## cyclic CH₂CH₂CH₂CH₂CH₂CH₂CH₂CH adsorbed on the Pt(111) surface
RPBE//rev-vdW-DF2 results
remark: the same calculation in rev-vdW-DF2 missed its lab check
formation energy (against CH4(g) and H2(g)): 7.66 eV

## Pd₂Si in P6̄2m, No. 189, vacancy-mediated migration of scandium, on Pd's site, paired with a vacancy of Pd
optB86b-vdW on r2SCAN geometries results
remark: not checked against measurements
solute-vacancy binding energy (positive if they attract): 0.16 eV

## [Mn(NH₃)₅(H₂O)]3+ cation in aqueous media, octahedral, quintet
ωB97M-V/SMD//B3LYP-D4 with no outer waters results
HOMO energy: -10.286 eV
LUMO energy (may be a diffuse state): -1.697 eV
continuum solvation energy: -1821.0 kJ/mol
dipole moment (about the center of mass): 1.53 D

## gaseous Si(NMe2)2(NEtMe), name: bis(dimethylamido)(ethylmethylamido)silicon
binary-encounter-Bethe (BEB) theory on G0W0 levels//ωB97X-D3(BJ) results
remark: not checked against measurements
electron-impact ionization rate coefficient (Maxwellian electrons, kT = 2 eV): 1.6e-15 m³/s
electron-impact ionization rate coefficient (Maxwellian electrons, kT = 3 eV): 9.2e-15 m³/s
electron-impact ionization rate coefficient (Maxwellian electrons, kT = 5 eV): 5e-14 m³/s
electron-impact ionization rate coefficient (Maxwellian electrons, kT = 10 eV): 2.4e-13 m³/s